DFT results

DFT-r2SCAN predicts that As1 Te1 Zr2 (space group P63/mmc) has an elastic constant C11 of 150 GPa, an elastic constant C12 of 70.8 GPa, an elastic constant C13 of 78.2 GPa, an elastic constant C33 of 161 GPa and an elastic constant C44 of 81.2 GPa.
DFT-r2SCAN gives Cr1 O12 Te1 W2 (space group P1) an elastic constant C11 of 129 GPa, an elastic constant C12 of 42.0 GPa, an elastic constant C13 of -11.1 GPa, an elastic constant C22 of 192 GPa, an elastic constant C23 of 34.9 GPa and an elastic constant C33 of 200 GPa.
DFT-r2SCAN gives Ga3 V7 (space group C2/m) an elastic constant C46 of -23.3 GPa.
DFT-r2SCAN predicts that BiVO4 (space group Pbcn) has an elastic constant C44 of 21.0 GPa, an elastic constant C55 of 65.4 GPa and an elastic constant C66 of 26.8 GPa.
r2SCAN+rVV10 predicts that Bi2 Ga2 In1 (space group P4/mbm) has an elastic constant C11 of 56.8 GPa, an elastic constant C12 of 40.7 GPa, an elastic constant C13 of 38.2 GPa, an elastic constant C33 of 71.0 GPa, an elastic constant C44 of 21.1 GPa and an elastic constant C66 of 8.0 GPa.
DFT-r2SCAN predicts that Bi3 Cr2 O12 Sc1 (space group C2/c) has an elastic constant C46 of -4.5 GPa.
DFT-r2SCAN predicts that C1 Ca1 F1 (space group C2/m) has an elastic constant C44 of 14.8 GPa, an elastic constant C55 of 52.9 GPa, an elastic constant C66 of 24.5 GPa, an elastic constant C15 of -12.1 GPa, an elastic constant C25 of -6.3 GPa and an elastic constant C35 of -12.1 GPa.
DFT-r2SCAN gives Al4 Au8 Sr1 (space group I4/mmm) an elastic constant C11 of 174 GPa, an elastic constant C12 of 96.2 GPa, an elastic constant C13 of 79.1 GPa, an elastic constant C33 of 147 GPa, an elastic constant C44 of 8.2 GPa and an elastic constant C66 of 38.1 GPa.
DFT-r2SCAN predicts that C1 Ru1 Y2 Zn1 (space group P4/mmm) has an elastic constant C11 of 225 GPa, an elastic constant C12 of 28.4 GPa, an elastic constant C13 of 46.6 GPa, an elastic constant C33 of 401 GPa, an elastic constant C44 of 48.5 GPa and an elastic constant C66 of 36.8 GPa.
DFT-r2SCAN gives CaSi2O5 (space group P-1) an elastic constant C44 of 121 GPa, an elastic constant C55 of 57.6 GPa, an elastic constant C66 of 97.6 GPa, an elastic constant C14 of -1.8 GPa, an elastic constant C15 of -27.0 GPa and an elastic constant C16 of 23.4 GPa.
DFT-r2SCAN predicts that Tb2Pd2Pb (space group P4/mbm) has an elastic constant C11 of 136 GPa, an elastic constant C12 of 69.3 GPa, an elastic constant C13 of 72.1 GPa, an elastic constant C33 of 122 GPa, an elastic constant C44 of 34.5 GPa and an elastic constant C66 of 34.0 GPa.
DFT-r2SCAN gives Rh3 V2 (space group Immm) an elastic constant C11 of 432 GPa, an elastic constant C12 of 213 GPa, an elastic constant C13 of 114 GPa, an elastic constant C22 of 372 GPa, an elastic constant C23 of 218 GPa and an elastic constant C33 of 390 GPa.
DFT-r2SCAN predicts that B2 F1 La1 O4 (space group Pbca) has an elastic constant C44 of 64.6 GPa, an elastic constant C55 of 13.8 GPa and an elastic constant C66 of 23.8 GPa.
DFT-r2SCAN predicts that Ga6 La2 Sr1 (space group P6/mmm) has an elastic constant C11 of 149 GPa, an elastic constant C12 of 37.8 GPa, an elastic constant C13 of 26.7 GPa, an elastic constant C33 of 106 GPa and an elastic constant C44 of 47.3 GPa.
DFT-r2SCAN predicts that As4 Rb2 Zn5 (space group Cmcm) has an elastic constant C44 of 23.0 GPa, an elastic constant C55 of 29.6 GPa and an elastic constant C66 of 30.0 GPa.
DFT-r2SCAN predicts that Ca5Si2N6 (space group C2/c) has an elastic constant C11 of 196 GPa, an elastic constant C12 of 86.7 GPa, an elastic constant C13 of 42.9 GPa, an elastic constant C22 of 131 GPa, an elastic constant C23 of 82.9 GPa and an elastic constant C33 of 206 GPa.
DFT-r2SCAN predicts that Sr2Cu5Zn4 (space group Fmmm) has an elastic constant C11 of 101 GPa, an elastic constant C12 of 46.3 GPa, an elastic constant C13 of 76.8 GPa, an elastic constant C22 of 80.6 GPa, an elastic constant C23 of 47.9 GPa and an elastic constant C33 of 117 GPa.
DFT-r2SCAN gives LaMgPtAl (space group Cmc21) an elastic constant C11 of 138 GPa, an elastic constant C12 of 57.8 GPa, an elastic constant C13 of 66.0 GPa, an elastic constant C22 of 112 GPa, an elastic constant C23 of 45.8 GPa and an elastic constant C33 of 106 GPa.
DFT-r2SCAN predicts that Mg4Co2In5 (space group P2/m) has an elastic constant C46 of 2.1 GPa.
DFT-r2SCAN gives La2 Pt1 Rh4 Sb3 (space group P-4m2) an elastic constant C11 of 145 GPa, an elastic constant C12 of 95.6 GPa, an elastic constant C13 of 133 GPa, an elastic constant C33 of 133 GPa, an elastic constant C44 of 30.6 GPa and an elastic constant C66 of 41.7 GPa.
DFT-r2SCAN predicts that Au1 Ga2 Ti1 (space group P4/mmm) has an elastic constant C11 of 187 GPa, an elastic constant C12 of 114 GPa, an elastic constant C13 of 96.1 GPa, an elastic constant C33 of 197 GPa, an elastic constant C44 of 53.6 GPa and an elastic constant C66 of 64.3 GPa.
DFT-r2SCAN gives Co1 Mn3 P2 (space group Pmc21) an elastic constant C11 of 287 GPa, an elastic constant C12 of 131 GPa, an elastic constant C13 of 83.5 GPa, an elastic constant C22 of 349 GPa, an elastic constant C23 of 86.0 GPa and an elastic constant C33 of 277 GPa.
DFT-r2SCAN predicts that Co1 In2 Ti6 (space group P-62m) has an elastic constant C11 of 153 GPa, an elastic constant C12 of 108 GPa, an elastic constant C13 of 72.0 GPa, an elastic constant C33 of 177 GPa and an elastic constant C44 of 59.7 GPa.
DFT-r2SCAN predicts that In5 Th3 (space group Cmcm) has an elastic constant C44 of 33.4 GPa, an elastic constant C55 of 33.0 GPa and an elastic constant C66 of 27.0 GPa.